Relaxed structures from a DFT study of these cases:
- B on Si's site with added H near the interface of SiO2 on Si(001) (model 3)
- B on Si's site near the interface of SiO2 on Si(001) (model 3)

They can include metastable forms and reference structures, such as a clean host or a free molecule. Learned potentials proposed many of the starting structures, and made any amorphous part.

A periodic cell (BH6O69Si132, net moment 1 μB), relaxed in r2SCAN:
208
Lattice="10.8886 0 0 0 10.8886 0 0.5359 0.1607 30.0152" pbc="T T T"
O 2.809 8.214 0.158
O 8.307 2.721 0.252
Si 4.383 4.08 0.634
Si 1.671 7.114 0.625
Si 3.93 9.334 0.626
Si 1.271 1.282 0.685
Si 9.145 9.081 0.743
Si 7.249 1.567 0.781
Si 7.436 7.387 0.764
Si 9.413 3.777 0.879
Si 2.814 5.41 1.843
Si 5.566 8.225 1.937
Si 2.818 0.056 1.957
Si 8.293 5.533 1.973
Si 0.085 8.208 1.979
Si 5.657 2.762 2.058
Si 8.304 10.845 2.083
Si 10.92 2.6 2.177
Si 4.201 6.782 3.249
Si 4.199 1.403 3.327
Si 1.463 4.099 3.305
Si 1.435 9.596 3.335
Si 6.946 4.184 3.391
Si 9.685 6.807 3.377
Si 6.823 9.59 3.393
Si 9.608 1.272 3.521
Si 2.827 8.179 4.614
Si 5.509 0.064 4.748
Si 2.83 2.768 4.681
Si 8.265 2.762 4.739
Si 0.136 5.45 4.72
Si 5.529 5.498 4.711
Si 8.25 8.195 4.679
Si 0.124 10.867 4.814
Si 1.482 6.851 6.039
Si 4.141 9.551 6.037
Si 1.471 1.415 6.074
Si 6.879 1.431 6.088
Si 4.172 4.137 6.058
Si 9.645 4.107 6.078
Si 6.89 6.861 6.067
Si 9.591 9.528 6.095
Si 8.247 0.054 7.426
Si 5.527 2.795 7.426
Si 10.99 2.756 7.443
Si 2.822 5.505 7.422
Si 8.262 5.482 7.399
Si 5.516 8.23 7.416
Si 10.977 8.18 7.408
Si 2.807 10.924 7.41
Si 4.158 1.426 8.745
Si 9.604 1.411 8.8
Si 1.459 4.137 8.773
Si 6.899 4.149 8.778
Si 9.617 6.832 8.765
Si 4.159 6.883 8.797
Si 1.417 9.579 8.756
Si 6.864 9.602 8.778
Si 5.501 0.106 10.114
Si 2.823 2.781 10.122
Si 5.549 5.525 10.123
Si 10.975 5.478 10.121
Si 8.24 8.211 10.085
Si 2.76 8.25 10.141
Si 10.966 10.927 10.139
Si 8.243 2.791 10.156
Si 1.454 1.421 11.467
Si 6.833 1.461 11.504
Si 4.194 4.16 11.464
Si 9.626 4.151 11.509
Si 1.405 6.849 11.49
Si 6.899 6.889 11.489
Si 9.578 9.551 11.46
Si 4.108 9.674 11.457
Si 5.488 8.314 12.732
Si 11.007 2.771 12.823
Si 2.844 5.525 12.801
Si 10.856 8.141 12.848
Si 8.179 10.91 12.764
Si 2.783 0.123 12.9
Si 5.52 2.869 12.908
Si 8.27 5.529 12.866
Si 9.545 1.388 14.045
Si 4.207 6.951 14.107
Si 1.376 9.51 14.085
Si 1.494 4.17 14.153
Si 6.784 9.629 14.162
Si 4.123 1.562 14.287
Si 6.905 4.258 14.278
Si 9.487 6.882 14.367
Si 10.764 10.745 15.341
Si 5.509 0.178 15.54
Si 8.325 2.785 15.483
Si 11.022 5.472 15.528
Si 5.873 6.036 15.515
Si 2.77 8.237 15.463
Si 3.034 3.164 15.668
Si 7.728 8.098 15.697
O 0.926 0.78 16.204
Si 10.086 3.704 16.739
Si 4.187 9.565 16.737
Si 7.199 1.251 16.839
Si 4.284 4.863 16.799
Si 1.721 6.631 16.832
Si 9.17 9.687 16.8
O 2.313 2.667 17.102
Si 0.803 2.049 17.203
O 8.274 10.976 17.306
O 3.004 5.742 17.369
Si 6.092 8.669 17.742
H 3.471 10.236 17.861
O 5.027 4.135 18.05
H 9.687 4.108 18.102
O 0.892 7.179 18.127
O 9.852 9.017 18.136
O 6.685 2.054 18.17
O 0.374 1.389 18.612
Si 6.258 3.46 18.849
O 7.526 4.476 18.945
O 9.297 6.547 18.92
B 6.237 7.066 18.93
Si 10.451 7.696 18.88
O 6.164 9.852 18.955
Si 7.859 5.995 19.48
O 5.101 6.926 19.665
Si 10.909 1.234 20.167
O 5.727 3.166 20.335
O 10.944 8.119 20.362
Si 5.724 10.323 20.446
O 4.737 0.716 20.546
O 9.307 1.124 20.459
O 0.675 10.729 20.702
O 0.6 2.543 20.88
O 3.217 2.754 21.095
O 7.979 5.989 21.108
Si 4.727 2.216 21.176
Si 4.724 7.481 21.151
O 4.981 9.074 21.177
O 7.043 10.777 21.245
O 3.177 7.126 21.434
Si 10.907 9.395 21.353
O 1.665 4.87 21.458
Si 8.567 0.209 21.585
Si 1.792 3.25 21.688
O 9.346 9.684 21.68
O 5.681 6.733 22.205
Si 2.432 5.995 22.324
Si 7.098 5.995 22.462
O 5.301 2.301 22.695
O 0.787 9.077 22.727
O 6.901 4.462 22.935
O 8.658 0.963 23.005
O 3.575 5.181 23.133
O 1.571 2.796 23.217
O 1.473 6.675 23.423
O 7.804 6.896 23.592
Si 6.12 3.272 23.707
H 1.913 3.318 23.95
Si 0.765 8.028 23.95
O 10.163 7.657 24.4
Si 8.124 1.101 24.515
O 7.124 2.365 24.584
Si 3.909 5.013 24.696
O 5.125 3.97 24.772
Si 8.73 7.137 24.881
O 7.353 10.62 24.939
O 1.528 8.669 25.203
O 2.589 4.324 25.345
O 4.232 6.446 25.352
O 9.393 1.404 25.471
O 8.833 5.691 25.61
O 5.571 8.722 25.74
O 8.113 8.26 25.883
Si 7.008 9.444 26.001
H 2.975 10.585 25.989
O 0.782 2.654 26.221
Si 4.654 7.572 26.438
Si 2.258 9.392 26.45
Si 10.185 2.153 26.657
Si 2.046 3.551 26.657
O 3.333 8.3 27.031
O 9.374 3.496 27.086
Si 9.039 5.084 27.089
O 3.216 2.609 27.236
O 5.394 4.132 27.449
O 6.974 10.144 27.467
O 5.497 6.8 27.594
O 1.163 9.85 27.561
O 5.427 1.425 27.727
O 1.708 4.687 27.743
O 10.261 5.948 27.735
O 10.373 1.06 27.84
O 7.69 5.312 27.939
Si 4.629 2.804 27.989
Si 6.102 5.41 28.166
Si 6.176 0.21 28.5
Si 0.636 5.49 28.635
Si 11.072 10.669 28.559
O 9.957 9.66 29.172
O 1.404 6.736 29.307
H 7.684 7.329 29.343
O 5.09 10.192 29.293
O 7.223 0.909 29.502
O 4.404 3.098 29.572
H 2.304 2.386 29.693
O 10.94 4.457 29.713
O 5.794 5.324 29.759
O 0.985 0.29 29.865

A periodic cell (BH6O69Si132, charge +1), relaxed in r2SCAN:
208
Lattice="10.8886 0 0 0 10.8886 0 0.5359 0.1607 30.0152" pbc="T T T"
O 8.322 2.708 0.241
O 2.814 8.197 0.152
Si 1.669 7.106 0.621
Si 3.934 9.317 0.62
Si 1.276 1.264 0.695
Si 4.38 4.082 0.656
Si 7.442 7.367 0.748
Si 9.139 9.071 0.732
Si 7.254 1.566 0.773
Si 9.439 3.757 0.858
Si 2.808 5.403 1.849
Si 8.314 5.515 1.949
Si 5.573 8.203 1.922
Si 2.83 0.039 1.953
Si 0.086 8.203 1.966
Si 5.672 2.758 2.057
Si 8.302 10.832 2.071
Si 0.043 2.588 2.177
Si 4.212 6.764 3.24
Si 4.216 1.385 3.314
Si 1.472 4.082 3.304
Si 1.446 9.577 3.324
Si 6.972 4.169 3.379
Si 9.698 6.788 3.357
Si 6.83 9.566 3.378
Si 9.617 1.249 3.507
Si 2.838 8.157 4.601
Si 5.519 0.039 4.733
Si 2.844 2.743 4.665
Si 8.279 2.737 4.726
Si 0.144 5.43 4.708
Si 5.546 5.476 4.694
Si 8.26 8.169 4.656
Si 0.133 10.842 4.799
Si 4.191 4.108 6.037
Si 1.497 6.823 6.021
Si 6.908 6.833 6.048
Si 4.155 9.524 6.021
Si 1.486 1.386 6.054
Si 6.893 1.399 6.069
Si 9.661 4.078 6.061
Si 9.603 9.495 6.072
Si 11.007 2.724 7.419
Si 5.541 2.76 7.404
Si 8.276 5.448 7.379
Si 2.839 5.471 7.396
Si 10.988 8.146 7.385
Si 5.533 8.198 7.391
Si 2.819 10.894 7.39
Si 8.258 10.904 7.402
Si 4.173 1.392 8.723
Si 1.481 4.099 8.747
Si 9.637 6.792 8.742
Si 1.431 9.543 8.727
Si 9.623 1.369 8.766
Si 6.918 4.108 8.753
Si 4.181 6.844 8.767
Si 6.878 9.565 8.757
Si 5.511 0.067 10.091
Si 2.84 2.743 10.1
Si 8.262 2.737 10.12
Si 10.998 5.434 10.093
Si 5.565 5.48 10.094
Si 2.779 8.209 10.099
Si 8.256 8.167 10.056
Si 10.983 10.891 10.108
Si 1.47 1.379 11.441
Si 4.214 4.117 11.442
Si 1.445 6.801 11.449
Si 9.599 9.508 11.419
Si 4.109 9.632 11.425
Si 6.853 1.412 11.473
Si 9.653 4.085 11.465
Si 6.919 6.835 11.456
Si 5.493 8.264 12.677
Si 8.2 10.857 12.727
Si 11.029 2.722 12.804
Si 2.87 5.481 12.782
Si 8.295 5.451 12.809
Si 10.903 8.104 12.783
Si 2.784 0.075 12.877
Si 5.544 2.82 12.877
Si 9.56 1.334 14.014
Si 1.523 4.123 14.134
Si 4.236 6.915 14.082
Si 1.367 9.476 14.076
Si 6.811 9.541 14.103
Si 4.143 1.507 14.249
Si 6.937 4.194 14.246
Si 9.565 6.798 14.256
Si 10.692 10.654 15.336
Si 2.768 8.181 15.435
Si 5.554 0.12 15.485
Si 8.345 2.715 15.46
Si 11.051 5.423 15.514
Si 5.931 6.001 15.473
Si 7.794 7.883 15.49
Si 3.058 3.107 15.645
O 0.805 0.633 16.307
Si 10.089 3.658 16.71
Si 4.068 9.649 16.688
Si 7.193 1.204 16.826
Si 4.306 4.829 16.8
Si 1.732 6.596 16.832
Si 9.053 9.545 16.772
O 2.307 2.558 17.039
Si 0.78 1.988 17.196
O 8.129 10.809 17.324
O 3.032 5.721 17.361
H 3.328 10.465 17.692
Si 5.77 8.89 18.048
O 6.702 2.054 18.139
O 5.018 4.121 18.08
H 9.662 4.057 18.067
O 0.931 7.175 18.133
O 9.812 8.941 18.088
O 0.362 1.455 18.655
Si 6.257 3.437 18.861
O 9.355 6.486 18.902
Si 10.472 7.674 18.869
O 7.486 4.506 18.958
B 6.366 7.214 19.004
O 5.861 10.049 19.173
Si 7.914 5.996 19.481
O 5.194 7.188 19.695
Si 10.882 1.308 20.204
O 5.747 3.089 20.341
O 10.922 8.164 20.341
O 9.275 1.222 20.493
Si 5.6 10.451 20.734
O 0.618 10.783 20.722
O 4.551 0.767 20.868
O 0.584 2.617 20.905
O 3.205 2.965 21.086
O 8.041 6.03 21.098
Si 4.665 2.339 21.279
Si 4.771 7.533 21.269
Si 10.834 9.439 21.337
O 6.986 10.96 21.34
O 3.227 7.138 21.441
O 1.59 4.973 21.524
O 5.022 9.116 21.452
Si 8.548 0.295 21.619
O 9.256 9.727 21.596
Si 1.757 3.351 21.716
O 5.736 6.668 22.199
Si 2.432 6.057 22.371
Si 7.195 6.005 22.476
O 0.679 9.127 22.725
O 5.234 2.495 22.783
O 7.053 4.466 22.933
O 8.718 0.984 23.059
O 1.575 2.834 23.225
O 3.566 5.215 23.16
O 1.526 6.798 23.464
O 7.883 6.949 23.574
Si 6.182 3.375 23.759
H 1.986 3.293 23.966
Si 0.769 8.127 23.985
O 10.209 7.695 24.505
Si 8.123 1.114 24.554
O 7.123 2.383 24.602
Si 3.926 5.07 24.725
O 5.268 4.194 24.803
Si 8.755 7.172 24.915
O 7.325 10.633 24.923
O 1.567 8.844 25.168
O 2.673 4.245 25.342
O 4.116 6.523 25.376
O 9.366 1.394 25.54
O 8.828 5.718 25.623
O 5.549 8.738 25.741
O 8.092 8.287 25.889
Si 6.983 9.466 26.001
H 3.004 10.704 26.072
O 0.758 2.67 26.209
Si 4.606 7.622 26.462
Si 2.266 9.503 26.471
Si 10.172 2.178 26.695
Si 2.028 3.553 26.658
O 9.357 3.524 27.098
Si 8.999 5.105 27.109
O 3.31 8.387 27.057
O 3.144 2.6 27.318
O 5.297 4.147 27.469
O 6.957 10.176 27.456
O 5.438 6.816 27.599
O 1.136 9.912 27.559
O 5.389 1.438 27.739
O 1.659 4.757 27.653
O 10.191 5.974 27.801
O 10.374 1.12 27.903
O 7.619 5.307 27.907
Si 4.577 2.802 28.031
Si 6.038 5.419 28.165
Si 6.156 0.225 28.502
Si 0.612 5.5 28.627
Si 11.051 10.697 28.586
O 9.935 9.669 29.164
O 1.395 6.73 29.308
H 7.688 7.308 29.328
O 5.088 10.186 29.29
O 7.211 0.923 29.494
O 4.393 3.083 29.618
H 2.292 2.352 29.682
O 10.981 4.414 29.69
O 5.764 5.333 29.763
O 0.963 0.266 29.911

A periodic cell (BH6O69Si132, charge -1), relaxed in r2SCAN:
208
Lattice="10.8886 0 0 0 10.8886 0 0.5359 0.1607 30.0152" pbc="T T T"
O 8.302 2.72 0.249
O 2.807 8.21 0.157
Si 4.384 4.079 0.625
Si 1.669 7.109 0.625
Si 3.929 9.331 0.631
Si 1.271 1.282 0.684
Si 9.146 9.084 0.745
Si 7.245 1.564 0.78
Si 7.436 7.389 0.769
Si 9.409 3.776 0.878
Si 2.815 5.407 1.844
Si 5.564 8.225 1.945
Si 2.814 0.055 1.96
Si 8.292 5.532 1.979
Si 0.084 8.206 1.982
Si 5.654 2.762 2.057
Si 8.301 10.846 2.086
Si 10.915 2.598 2.177
Si 4.196 1.405 3.333
Si 1.46 4.098 3.309
Si 4.197 6.781 3.257
Si 1.432 9.596 3.342
Si 6.941 4.184 3.396
Si 9.682 6.809 3.385
Si 6.822 9.592 3.402
Si 9.603 1.275 3.527
Si 2.825 8.18 4.625
Si 2.827 2.769 4.69
Si 8.261 2.765 4.749
Si 0.135 5.451 4.728
Si 5.525 5.498 4.721
Si 8.249 8.199 4.691
Si 5.507 0.067 4.758
Si 0.121 10.869 4.821
Si 4.139 9.553 6.05
Si 1.466 1.417 6.087
Si 6.875 1.434 6.102
Si 4.167 4.139 6.073
Si 9.641 4.111 6.09
Si 1.479 6.852 6.053
Si 6.885 6.865 6.077
Si 9.592 9.533 6.109
Si 2.804 0.039 7.425
Si 8.246 0.059 7.443
Si 5.524 2.798 7.444
Si 2.818 5.508 7.441
Si 8.258 5.49 7.413
Si 5.513 8.232 7.432
Si 10.976 8.184 7.427
Si 10.986 2.761 7.459
Si 4.153 1.427 8.764
Si 9.6 1.419 8.823
Si 1.451 4.143 8.796
Si 6.895 4.16 8.796
Si 9.611 6.84 8.783
Si 4.155 6.886 8.82
Si 1.421 9.582 8.778
Si 6.863 9.607 8.794
Si 5.501 0.108 10.135
Si 2.821 2.786 10.142
Si 10.964 5.488 10.145
Si 8.235 8.217 10.108
Si 8.239 2.808 10.177
Si 5.545 5.532 10.152
Si 2.763 8.254 10.173
Si 10.966 10.932 10.159
Si 1.454 1.426 11.49
Si 6.822 1.481 11.518
Si 4.185 4.166 11.493
Si 9.612 4.172 11.545
Si 1.397 6.854 11.52
Si 6.896 6.897 11.522
Si 9.575 9.559 11.482
Si 4.125 9.669 11.493
Si 11.003 2.784 12.839
Si 2.84 5.533 12.832
Si 5.498 8.311 12.793
Si 8.176 10.937 12.768
Si 2.791 0.125 12.92
Si 5.513 2.878 12.944
Si 8.251 5.544 12.918
Si 10.84 8.142 12.879
Si 9.547 1.399 14.059
Si 1.38 9.512 14.095
Si 1.493 4.165 14.18
Si 4.22 6.926 14.159
Si 6.811 9.664 14.19
Si 4.114 1.565 14.322
Si 6.862 4.288 14.332
Si 9.461 6.911 14.421
Si 10.825 10.799 15.357
Si 8.313 2.803 15.488
Si 11.015 5.483 15.536
Si 2.772 8.237 15.472
Si 5.515 0.185 15.567
Si 5.843 6.037 15.622
Si 3.021 3.156 15.712
Si 7.85 8.289 15.786
O 1.018 0.899 16.108
Si 10.075 3.72 16.75
Si 4.233 9.519 16.739
Si 4.261 4.833 16.792
Si 1.722 6.63 16.841
Si 9.281 9.791 16.822
Si 7.22 1.26 16.86
Si 0.804 2.075 17.198
O 2.305 2.711 17.174
O 8.345 0.165 17.348
O 2.986 5.725 17.378
Si 6.182 8.609 17.643
H 3.528 10.161 17.888
O 5.007 4.118 18.064
H 9.687 4.121 18.117
O 0.893 7.179 18.139
O 6.683 2.054 18.187
O 9.917 9.081 18.178
O 0.349 1.31 18.553
Si 6.252 3.466 18.848
B 6.214 7.035 18.844
O 7.533 4.466 18.948
O 9.283 6.583 18.901
Si 10.455 7.717 18.88
O 6.203 9.815 18.899
Si 7.842 6.006 19.44
O 5.08 6.904 19.609
Si 10.915 1.199 20.119
O 5.734 3.172 20.345
O 9.321 1.107 20.449
O 10.944 8.095 20.385
Si 5.75 10.291 20.372
O 4.775 0.699 20.504
O 0.689 10.712 20.69
O 0.628 2.524 20.792
O 3.233 2.709 21.111
O 7.971 6.002 21.08
Si 4.722 7.469 21.081
O 4.986 9.06 21.125
Si 4.751 2.186 21.157
O 7.057 10.738 21.211
O 1.687 4.848 21.4
O 3.173 7.122 21.398
Si 10.921 9.385 21.353
Si 8.569 0.194 21.566
Si 1.795 3.228 21.637
O 9.37 9.685 21.707
O 5.66 6.721 22.162
Si 2.432 5.983 22.271
Si 7.078 5.992 22.421
O 5.321 2.266 22.684
O 0.81 9.08 22.732
O 6.891 4.459 22.91
O 8.63 0.968 22.982
O 3.562 5.175 23.108
O 1.508 2.803 23.168
O 1.452 6.646 23.369
O 7.765 6.885 23.578
Si 6.119 3.265 23.682
H 1.866 3.318 23.898
Si 0.756 7.995 23.919
O 10.143 7.636 24.347
Si 8.116 1.107 24.495
O 7.127 2.38 24.583
O 5.112 3.96 24.744
Si 3.901 5.008 24.665
Si 8.713 7.13 24.847
O 7.345 10.63 24.938
O 1.503 8.589 25.211
O 2.583 4.326 25.33
O 4.23 6.438 25.33
O 9.395 1.403 25.448
O 8.827 5.692 25.596
O 5.571 8.716 25.729
O 8.115 8.263 25.856
H 2.935 10.546 25.929
Si 7.007 9.444 25.987
O 0.786 2.647 26.207
Si 4.655 7.561 26.417
Si 2.238 9.356 26.426
Si 10.186 2.147 26.636
Si 2.048 3.549 26.64
O 3.336 8.29 27.017
O 9.379 3.494 27.066
Si 9.042 5.083 27.071
O 3.221 2.61 27.22
O 5.41 4.117 27.434
O 1.155 9.833 27.544
O 6.971 10.132 27.461
O 5.498 6.786 27.571
O 5.421 1.412 27.723
O 1.707 4.676 27.736
O 10.267 5.944 27.717
O 10.373 1.051 27.817
O 7.698 5.31 27.93
Si 4.633 2.797 27.978
Si 6.107 5.401 28.151
Si 6.177 0.2 28.497
Si 11.075 10.665 28.545
Si 0.635 5.484 28.627
O 9.961 9.664 29.174
O 1.406 6.728 29.302
H 7.681 7.33 29.349
O 5.095 10.184 29.296
O 7.225 0.907 29.494
O 4.406 3.099 29.559
H 2.31 2.4 29.707
O 10.929 4.455 29.704
O 5.793 5.321 29.743
O 1.002 0.297 29.836

A periodic cell (BH6O69Si132, charge +1), relaxed in r2SCAN:
208
Lattice="10.8886 0 0 0 10.8886 0 0.5359 0.1607 30.0152" pbc="T T T"
O 2.8 8.204 0.139
O 8.29 2.716 0.231
Si 4.378 4.069 0.593
Si 1.657 7.104 0.593
Si 3.925 9.322 0.603
Si 1.269 1.272 0.662
Si 9.132 9.082 0.724
Si 7.236 1.557 0.753
Si 9.401 3.779 0.836
Si 7.425 7.385 0.75
Si 2.808 5.402 1.815
Si 2.813 0.047 1.938
Si 5.555 8.219 1.928
Si 5.641 2.75 2.032
Si 8.282 5.526 1.954
Si 0.074 8.201 1.954
Si 10.911 2.603 2.141
Si 8.29 10.842 2.068
Si 4.186 6.774 3.235
Si 4.189 1.395 3.314
Si 1.452 4.095 3.284
Si 1.423 9.589 3.314
Si 6.929 4.177 3.368
Si 9.674 6.803 3.358
Si 6.812 9.586 3.384
Si 9.598 1.278 3.496
Si 2.812 8.173 4.602
Si 5.496 0.058 4.743
Si 2.816 2.76 4.666
Si 8.249 2.76 4.723
Si 0.122 5.445 4.705
Si 5.515 5.489 4.699
Si 8.242 8.189 4.668
Si 0.11 10.864 4.793
Si 1.468 6.844 6.03
Si 4.125 9.544 6.033
Si 1.455 1.407 6.064
Si 6.868 1.427 6.08
Si 4.157 4.127 6.051
Si 9.623 4.107 6.069
Si 6.878 6.855 6.055
Si 9.582 9.526 6.085
Si 8.234 0.049 7.419
Si 5.512 2.786 7.427
Si 10.971 2.753 7.43
Si 2.807 5.497 7.415
Si 8.239 5.479 7.403
Si 5.505 8.221 7.409
Si 10.967 8.175 7.407
Si 2.79 10.919 7.411
Si 4.143 1.418 8.754
Si 9.588 1.409 8.794
Si 1.438 4.13 8.768
Si 6.871 4.144 8.792
Si 9.599 6.834 8.766
Si 4.151 6.87 8.791
Si 1.41 9.567 8.767
Si 6.845 9.602 8.773
Si 5.484 0.095 10.131
Si 2.802 2.778 10.125
Si 10.956 5.473 10.119
Si 2.775 8.239 10.147
Si 8.215 8.213 10.085
Si 10.952 10.93 10.137
Si 8.225 2.783 10.16
Si 5.511 5.513 10.153
Si 1.452 1.406 11.473
Si 6.799 1.471 11.519
Si 4.14 4.146 11.512
Si 9.604 4.147 11.51
Si 1.409 6.839 11.478
Si 6.879 6.886 11.492
Si 9.548 9.571 11.455
Si 4.116 9.651 11.497
Si 10.992 2.763 12.815
Si 10.88 8.168 12.787
Si 5.498 8.284 12.795
Si 8.138 10.92 12.782
Si 2.779 0.109 12.925
Si 2.793 5.524 12.869
Si 8.241 5.525 12.86
Si 5.473 2.852 12.951
Si 9.564 1.37 14.046
Si 1.351 9.508 14.091
Si 1.466 4.082 14.232
Si 4.159 6.965 14.172
Si 6.79 9.623 14.221
Si 6.844 4.294 14.278
Si 9.533 6.903 14.262
Si 4.119 1.502 14.361
Si 8.226 2.771 15.437
Si 10.804 10.784 15.381
Si 11.006 5.561 15.54
Si 2.734 8.273 15.504
Si 5.705 5.923 15.647
Si 8.112 8.234 15.641
Si 5.492 0.106 15.651
Si 3.011 3.087 15.762
O 1.015 0.873 16.127
Si 10.124 3.636 16.378
B 6.605 7.429 16.637
Si 7.187 1.238 16.895
Si 4.178 4.765 16.903
Si 1.724 6.663 16.888
Si 4.028 9.62 16.882
Si 9.286 9.808 16.895
Si 0.789 2.037 17.222
O 2.271 2.688 17.233
O 8.296 0.141 17.388
O 2.922 5.697 17.434
H 3.195 10.46 17.792
Si 5.582 8.384 18.127
O 6.718 2.153 18.151
O 4.943 4.115 18.182
O 0.903 7.247 18.155
O 9.905 9.106 18.239
O 11.094 1.336 18.535
Si 6.27 3.531 18.889
O 7.466 4.643 18.881
O 9.321 6.609 18.925
Si 10.476 7.757 18.944
O 6.165 9.684 19.003
O 5.039 7.332 19.27
Si 8.728 5.294 19.708
H 9.793 4.285 19.763
Si 10.934 1.238 20.144
O 5.881 3.133 20.39
O 10.978 8.129 20.432
O 4.805 0.688 20.518
O 9.359 1.202 20.528
Si 5.779 10.278 20.483
O 0.755 2.553 20.699
O 0.715 10.74 20.665
Si 4.81 7.487 20.88
O 3.339 2.774 21.035
Si 4.823 2.182 21.175
O 8.289 5.76 21.186
O 7.113 10.797 21.195
O 3.288 7.081 21.254
O 5.074 9.044 21.27
O 1.759 4.872 21.361
Si 10.955 9.436 21.393
Si 8.605 0.256 21.621
Si 1.897 3.258 21.588
O 5.832 6.523 21.662
O 9.403 9.746 21.721
Si 2.523 6.021 22.207
Si 7.152 5.885 22.334
O 5.337 2.224 22.713
O 0.834 9.149 22.772
O 6.877 4.404 22.908
O 8.631 1.018 23.029
O 1.615 2.78 23.097
O 3.644 5.239 23.078
O 1.527 6.717 23.263
O 7.642 6.873 23.517
Si 6.107 3.24 23.724
H 1.879 3.308 23.859
Si 0.731 7.976 23.886
O 10.092 7.549 24.141
Si 8.102 1.113 24.547
O 7.113 2.384 24.645
O 5.08 3.946 24.747
Si 3.893 5.021 24.651
Si 8.669 7.112 24.747
O 7.315 10.63 24.918
O 2.547 4.341 25.266
O 4.221 6.436 25.335
O 1.363 8.483 25.268
O 9.381 1.375 25.497
O 8.801 5.692 25.527
O 5.568 8.701 25.728
O 8.126 8.269 25.758
H 2.83 10.485 25.788
Si 7.003 9.431 25.962
O 0.777 2.653 26.178
Si 4.635 7.564 26.423
Si 2.173 9.323 26.395
Si 10.186 2.164 26.65
Si 2.041 3.562 26.597
O 9.371 3.517 27.038
Si 9.033 5.107 27.016
O 3.307 8.301 26.99
O 3.232 2.636 27.162
O 5.437 4.11 27.418
O 6.981 10.118 27.439
O 1.142 9.854 27.535
O 10.27 5.964 27.647
O 5.461 6.787 27.587
O 5.411 1.4 27.701
O 1.703 4.684 27.698
O 10.392 1.097 27.856
Si 4.635 2.797 27.942
O 7.698 5.356 27.884
Si 6.11 5.405 28.134
Si 6.176 0.188 28.468
Si 11.066 10.675 28.546
Si 0.622 5.495 28.576
O 9.94 9.674 29.157
O 1.393 6.729 29.273
H 7.665 7.329 29.332
O 5.099 10.168 29.273
O 7.219 0.898 29.472
O 4.39 3.099 29.525
H 2.299 2.371 29.662
O 10.897 4.472 29.653
O 5.814 5.303 29.732
O 0.992 0.263 29.859
